crystal, symmetry, case, functional, remark, result
Ga5Zr3, "Cmcm, orthorhombic", "(110) face, 11.0 Å thick film", hybrid DFT (HSE06), -, D(E) averaged from about 0.2 eV below to about 0.2 eV above EF 0.467 states/eV per atom
CoSiSr, "P4/nmm, tetragonal", "(100) face, 9.7 Å thick film", mBEEF, -, D(E) averaged from about 0.2 eV below to about 0.2 eV above EF 0.801 states/eV per atom
NZnZr2, "R-3m, rhombohedral", -, vdW-DF-cx, -, D(E) averaged from about 0.2 eV below to about 0.2 eV above EF 0.585 states/eV per atom; mean Fermi speed 3.396 10⁵ m/s
Mo8Nb3W, "Immm, orthorhombic", "(001) face, 9.5 Å thick film", DFT-PBEsol, -, D(E) averaged from about 0.2 eV below to about 0.2 eV above EF 0.900 states/eV per atom
CaHf4Zn5, "P4/mmm, tetragonal", -, TM, -, D(E) averaged from about 0.2 eV below to about 0.2 eV above EF 0.420 states/eV per atom
C4RuSr3, "C2/m, monoclinic", "(010) face, 7.5 Å thick film", DFT (r2SCAN), -, D(E) averaged from about 0.2 eV below to about 0.2 eV above EF 0.476 states/eV per atom
AlCaPt, "P4/nmm, tetragonal", -, DFT (r2SCAN), -, D(E) averaged from about 0.2 eV below to about 0.2 eV above EF 0.501 states/eV per atom
CePbRh, "P-62m, hexagonal", "(10-10) face, 13.1 Å thick film", DFT-PBEsol, -, D(E) averaged from about 0.2 eV below to about 0.2 eV above EF 2.050 states/eV per atom; spin polarization P close to the Fermi level 42.34 %; maximum local spin moment 0.635 μ_B
O6TaTi2, "P-31m, trigonal", -, DFT (r2SCAN), -, D(E) averaged from about 0.2 eV below to about 0.2 eV above EF 0.471 states/eV per atom; spin polarization P close to the Fermi level 89.98 %; maximum local spin moment 0.351 μ_B
Nb4Ta3, "I4/mmm, tetragonal", "(110) face, 11.6 Å thick film", r2SCAN+SOC, doubtful, D(E) averaged from about 0.2 eV below to about 0.2 eV above EF 1.401 states/eV per atom
Ga4Rh, "P-42_1c, tetragonal", "(101) face, 7.9 Å thick film", BLYP, doubtful, D(E) averaged from about 0.2 eV below to about 0.2 eV above EF 0.268 states/eV per atom
SrCa2Ir, Cmcm, "(001) surface, 18.4 Å film", r2SCAN+SOC, -, D(E) averaged from about 0.2 eV below to about 0.2 eV above EF 0.494 states/eV per atom
Ge2MoO6, "C2/c, monoclinic", "(001) face, 7.9 Å thick film", DFT-PBEsol, -, D(E) averaged from about 0.2 eV below to about 0.2 eV above EF 0.214 states/eV per atom; spin polarization P close to the Fermi level 94.63 %; maximum local spin moment 0.506 μ_B
CaGa2La2Ni4, "C2/m, monoclinic", "(010) face, 8.3 Å thick film", DFT-PBEsol, -, D(E) averaged from about 0.2 eV below to about 0.2 eV above EF 0.853 states/eV per atom
AlIrMo, "Imma, orthorhombic", "(001) face, 11.2 Å thick film", hybrid DFT (HSE06), -, D(E) averaged from about 0.2 eV below to about 0.2 eV above EF 0.383 states/eV per atom
AgMgSr2, "P4/mmm, tetragonal", "(110) face, 8.3 Å thick film", mBEEF, doubtful, D(E) averaged from about 0.2 eV below to about 0.2 eV above EF 0.779 states/eV per atom